Simulation summary

compound; space group; functional; result
Al4N3As; Pmm2; DFT (PBEsol); electronic density of states near the Fermi level (within about 0.2 eV) 0.106 states/eV per atom
LiSeAsS; Pm; HSE06 hybrid DFT; "S-wave velocity of the polycrystalline material 2.328 km s⁻¹; Debye temperature (elastic) 279.1 K"